Computed values

Q: What does ωB97M-V//r2SCAN+rVV10 give for the etch step *GaF + HF(g) → *GaF-F + H (on 1 P) (HF splitting its H-F bond; once the site has reacted with 1 HF) on clean GaP(110) slab (1.25 nm² cell) (remark: not checked against measurements)?
A: The barrier height measured from the adsorbed state is 1.60 eV and the transition state energy with respect to the separated reactants is 0.61 eV.

Q: What does HSE06-D3(BJ)//r2SCAN+rVV10 give for the etch step CH2F2(g) → CH2F (on 1 O) + F (on 1 W) (CH2F2 breaking its C-F bond) on bare monoclinic WO3(001) (1.08 nm² cell) (remark: not checked against measurements)?
A: The barrier height measured from the adsorbed state is 1.83 eV, the transition state energy with respect to the separated reactants is 1.35 eV, the barrier height for the reverse reaction is 1.54 eV and the overall barrier (largest rise from any state to a later one) is 1.83 eV.

Q: What does r2SCAN+rVV10 give for the etch step (*Si)2(*SiCl)GeCl + Cl(g) → (*Si)(*SiCl)GeCl2 + *Si• (Cl• breaking the Ge-Si back bond, from the Ge side; Ge in place of the reacting Si atom) on Si(100)-(2×1) surface with every surface dimer terminated by one Cl per atom (1.18 nm² cell) (remark: this method missed its lab check on barriers; no saddle was found; semilocal DFT tends to lower or remove radicals' barriers; the barrier from the intact adsorbed state is unknown)?
A: The activation energy from the initial state is 0.00 eV.

Task: estimate the HSE06-D3(BJ)//r2SCAN+rVV10 with a CCSD(T) cluster correction result for the etch step (*C)3CH + CH3(g) → (*C)3C• + CH4(g) (CH3• taking H) on diamond(111):H at one monolayer, one H bonded to each outermost C atom (0.88 nm² cell) (remark: this method missed its lab check on barriers; semilocal DFT tends to lower or remove radicals' barriers).
Answer: barrier height ΔE‡ above the adsorbed pre-reaction complex 0.57 eV, TS energy relative to isolated reactants 0.47 eV and reverse barrier from the adsorbed products 0.78 eV

Task: estimate the ωB97M-V//r2SCAN+rVV10 result for the ligand transfer F* + SiHCl(CH3)2 → H* + SiFCl(CH3)2, which hands H to a top Ga atom (originally bonded to 5 F) on fivefold site of GaF₃(011̄2) (2.01 nm² cell) (remark: r2SCAN+rVV10 missed its lab check on barriers; a lower path may exist).
Answer: barrier height measured from the adsorbed state 0.85 eV, transition state energy with respect to the separated reactants -0.25 eV and reverse barrier from the adsorbed products 0.75 eV

Q: What does HSE06-D3(BJ)//r2SCAN+rVV10 give for the reaction Si-O-H* + ZrCl4 → Si-O-ZrCl3* + HCl (next cycle's ligand exchange; following O-H* + SiCl4 → O-SiCl3* + HCl and then O-SiCl3* + H2O → O-SiCl2(OH)* + HCl and then O-SiCl2(OH)* + H2O → O-SiCl(OH)2* + HCl and then O-SiCl(OH)2* + H2O → O-Si(OH)3* + HCl; the grafted Si is bonded to one O of the surface) on α-cristobalite SiO2(101) with 4.9 single silanols per nm² (1.63 nm² cell) (remark: r2SCAN+rVV10 missed its lab check on barriers)?
A: The intrinsic activation energy (adsorbed state to transition state) is 0.89 eV, the TS energy relative to isolated reactants is -0.61 eV, the reverse barrier from the adsorbed products is 0.33 eV and the overall barrier for reaction and desorption, taken as the largest uphill energy difference from any earlier to any later state is 0.89 eV.

Task: estimate the rev-vdW-DF2//r2SCAN+rVV10 result for the ligand transfer F* + Al(CH3)2(OCH3) → OCH3* + AlF(CH3)2, which hands OCH3 to a top La atom (originally bonded to 9 F) on LaF₃ surface with (0001) orientation (1.33 nm² cell) (remark: r2SCAN+rVV10 missed its lab check on barriers; a higher saddle may lie on the way; a lower path may exist; other bonds change too).
Answer: barrier height measured from the adsorbed state 1.16 eV, transition state energy with respect to the separated reactants -0.80 eV, reverse barrier from the adsorbed products 0.96 eV and effective barrier including desorption, defined as the largest rise from any state to a later state 1.89 eV

Q: What does r2SCAN+rVV10 give for the ligand transfer O* + SOF2 → O-SOF* + F*, which hands F to a top Mo atom (originally bonded to 6 O) on bare α-MoO3(010) (1.29 nm² cell) (remark: not checked against measurements; the slab may be too thin)?
A: The barrier height measured from the adsorbed state is 1.61 eV, the transition state energy with respect to the separated reactants is 1.33 eV, the barrier height for the reverse reaction is 1.06 eV and the overall barrier (largest rise from any state to a later one) is 1.61 eV.

Task: estimate the HSE06-D3(BJ)//r2SCAN+rVV10 result for the reaction O-H* + Ti(NMe2)4 → O-Ti(NMe2)3* + HNMe2 (first ligand exchange) on OH/H-terminated AlN(101̄0), with one OH per surface Al and one H per surface N (0.93 nm² cell) (remark: r2SCAN+rVV10 missed its lab check on barriers; a lower path may exist).
Answer: ΔE‡ (from the adsorbed state) 0.15 eV, ETS relative to separated reactants -0.88 eV and energetic span of the reaction path, desorption included (largest rise from any state to a later one) 0.15 eV

Q: What does RPBE//r2SCAN+rVV10 give for the reaction O-H* + TiCl4 → O-TiCl3* + HCl (first ligand exchange) on OH/H-terminated GaAs(110), with one OH per surface Ga and one H per surface As (1.35 nm² cell) (remark: r2SCAN+rVV10 missed its lab check on barriers; a lower path may exist)?
A: The ΔE‡ (from the adsorbed state) is 0.52 eV, the ETS relative to separated reactants is 0.64 eV, the reverse barrier from the adsorbed products is 0.72 eV and the energetic span of the reaction path, desorption included (largest rise from any state to a later one) is 0.64 eV.

Q: What does RPBE//r2SCAN+rVV10 give for the reaction Ta(NMe2)5 → Ta(NMe2)4* + NMe2* (dissociative adsorption) on clean Al(111) (1.10 nm² cell) (remark: r2SCAN+rVV10 missed its lab check on barriers; a lower path may exist; the saddle may be that of another motion)?
A: The ΔE‡ (from the adsorbed state) is 0.79 eV, the ETS relative to separated reactants is 1.12 eV and the overall energy barrier (largest rise from any state to a later one) is 1.12 eV.

Q: What does rev-vdW-DF2//r2SCAN+rVV10 give for the reaction Ta(NMe2)5 → Ta(NMe2)4* + NMe2* (dissociative adsorption) on bare α-Al2O3(0001) (1.37 nm² cell) (remark: r2SCAN+rVV10 missed its lab check on barriers)?
A: The intrinsic activation energy (adsorbed state to transition state) is 0.28 eV, the TS energy relative to isolated reactants is -2.15 eV, the reverse activation barrier Ea,r is 1.56 eV and the overall energy barrier (largest rise from any state to a subsequent one) is 0.28 eV.

Q: What does rev-vdW-DF2//r2SCAN+rVV10 give for the reaction AsH3(g) → AsH2* + H* (dissociative adsorption; AsH2 goes to the Ga atom and H to the Bi atom) at two bonded surface atoms (bare Ga and bare Bi) on clean GaAs(110) surface (1.35 nm² cell) (remark: r2SCAN+rVV10 missed its lab check on barriers)?
A: The ΔE‡ (from the adsorbed state) is 0.94 eV, the ETS relative to separated reactants is 0.45 eV and the reverse activation barrier Ea(rev) is 0.45 eV.

Task: estimate the RPBE//r2SCAN+rVV10 result for the reaction O-H* + AlCl3 → O-AlCl2* + HCl (first ligand exchange) on amorphous Ta₂O₅ surface with an OH density of 4.7 nm⁻² (1.27 nm² cell) (remark: r2SCAN+rVV10 missed its lab check on barriers; a higher saddle may lie on the way; one patch of a glass that a learned potential made; other bonds change too).
Answer: ΔE‡ (from the adsorbed state) 1.13 eV

Q: What does r2SCAN+rVV10 give for the reaction Te(C2H5)2(g) → TeC2H5* + C2H5* (dissociative adsorption; TeC2H5 goes to the In atom and C2H5 to the As atom) at two bonded surface atoms (bare In and bare As) on clean InAs(110) surface (1.57 nm² cell) (remark: this method missed its lab check on barriers)?
A: The ΔE‡ (from the adsorbed state) is 1.84 eV, the ETS relative to separated reactants is 0.47 eV and the reverse activation barrier Ea(rev) is 2.00 eV.

Q: What does HSE06-D3(BJ)//r2SCAN+rVV10 give for the ligand transfer F* + SiHCl(CH3)2 → H* + SiFCl(CH3)2, which hands H to a top In atom (originally bonded to 6 F) on InF₃ surface with (011̄2) orientation (1.17 nm² cell) (remark: r2SCAN+rVV10 missed its lab check on barriers; other bonds change too)?
A: The Ea (relative to an intermediate) is 0.29 eV, the transition state energy with respect to the separated reactants is -0.28 eV, the reverse barrier from the adsorbed products is 0.77 eV and the effective barrier including desorption, defined as the largest rise from any state to a later state is 0.87 eV.

Task: estimate the ωB97M-V//r2SCAN+rVV10 result for the reaction H2(g) + Cl* → H* + HCl(g) (exchange with a surface group; the molecule's H atom bonds to the surface group's Cl atom, and the rest of the molecule stays on the surface) at a surface Al atom on otherwise uncovered (110) surface of AlSb (a neighbouring Sb bears H, 1.61 nm² cell) (remark: not checked against measurements).
Answer: activation energy from the start of the reaction path 2.05 eV, ETS relative to separated reactants 1.89 eV and energetic span of the reaction path, desorption included (largest rise from any state to a later one) 2.05 eV

Task: estimate the RPBE//r2SCAN+rVV10 result for the etch step (*N)2(*NH)GaBr → the surface without it + GaBr(g) (GaBr leaving; once the site has reacted with 1 HBr) on clean (101̄0) facet of GaN (0.99 nm² cell) (remark: not checked against measurements; a higher saddle may lie on the way; a spin crossing wasn't calculated; it's only for a move to another site; the saddle covers only part of the step; the saddle may be that of another motion).
Answer: ΔE‡ 2.84 eV, reverse barrier from the adsorbed products 0.16 eV and overall reaction barrier, taken as the greatest climb from any state to a later one on the energy profile including desorption 4.88 eV

Task: estimate the HSE06-D3(BJ)//r2SCAN+rVV10 with a ωB97M-V cluster correction result for the reaction Ga(CH3)2* + H* → GaCH3* + CH4(g) (elimination from an adsorbed fragment; the group's CH3 leaves with the other site's H) at neighbouring atoms of two dimers in one row (Ge-Ga(CH3)2 and Ge-H) on otherwise H-terminated Si(001)-(2×1) (2.36 nm² cell) (remark: not checked against measurements).
Answer: activation energy Ea 1.98 eV and reverse barrier from the adsorbed products 1.81 eV

Task: estimate the RPBE//r2SCAN+rVV10 result for the reaction C2H5* → H* + C2H4(g) (β-hydride elimination; the group's β H atom goes to the Ge atom that bore the alkyl) at the two atoms of one dimer (Ge-C2H5 and Ge-H) on otherwise H-terminated Ge(001)-(2×1) (2.56 nm² cell) (remark: not checked against measurements; a lower path may exist; other bonds change too).
Answer: barrier height 3.16 eV and reverse barrier from the adsorbed products 1.05 eV

Q: What does HSE06-D3(BJ)//r2SCAN+rVV10 give for the reaction Ga(CH3)3(g) → Ga(CH3)2* + CH3* (dissociative adsorption; Ga(CH3)2 goes to the N atom and CH3 to the B atom) at two bonded surface atoms (bare B and bare N) on clean GaN(101̄0) surface (1.32 nm² cell) (remark: r2SCAN+rVV10 missed its lab check on barriers)?
A: The ΔE‡ (from the adsorbed state) is 0.83 eV, the ETS relative to separated reactants is -0.72 eV and the reverse activation barrier Ea(rev) is 0.62 eV.

Q: What does r2SCAN+rVV10 give for the reaction Ge-Ge + CH3OH → Ge-OCH3 + H-Ge of one molecule with one Ge-Ge bond in GeSe (amorphous) (mean over 3 typical bonds) (remark: barely checked against measurements; a learned potential made the glass; probably about 0.2 eV too low, to judge by coupled cluster on molecules; many such bonds gave no path; at some sites the attacked bond doesn't fully break)?
A: The ETS − E(lowest state of the molecule beside the bond) is 2.02 eV.

Task: estimate the rev-vdW-DF2//r2SCAN+rVV10 result for the reaction N2H4 → NHNH2* + H* (dissociative adsorption) on clean Cu(110) (1.08 nm² cell) (remark: r2SCAN+rVV10 missed its lab check on barriers).
Answer: ΔE‡ (from the adsorbed state) 1.09 eV, ETS relative to separated reactants -0.14 eV and reverse activation barrier Ea(rev) 0.51 eV

Q: What does HSE06-D3(BJ)//r2SCAN+rVV10 with a CCSD(T) cluster correction give for the etch step (*N)SiF3 + HF(g) → *NH + SiF4(g) (HF breaking the last Si-N back bond; once the site has reacted with 2 HF; the site also has a dative bond to *NH2) on β-Si3N4(10-10) with 4.5 NH2 and 4.5 NH per nm² (1.32 nm² cell) (remark: r2SCAN+rVV10 missed its lab check on barriers)?
A: The barrier height ΔE‡ above the adsorbed pre-reaction complex is 1.27 eV, the TS energy relative to isolated reactants is 0.51 eV and the reverse barrier from the adsorbed products is 1.86 eV.